First-principles data

formula, symmetry, system, method, result
orthorhombic CdPb3S4, "Imm2, No. 44", -, r2SCAN meta-GGA, orientationally averaged effective hole mass (harmonic average) 0.275 m₀
rhombohedral I6In2KY, "R3, No. 146", "neutral Y_{In} (site 1 of 2), simulation box of 30 atoms", WC, total spin moment m_s of the cell 2 μ_B; max. atomic spin moment m_s 0.484 μ_B
zinc-blende MgTe, -, "Na_{Mg}, substituted fraction x = 1/16", SevenNet-l3i5 (machine-learned potential), energy of substitution 0.36 eV
monoclinic ordered Ga0.6Al0.4P0.8Sb0.2, "Cm, No. 8", "(010) slab, d_slab = 5.9 Å", HSE06 hybrid DFT, IP 5.76 eV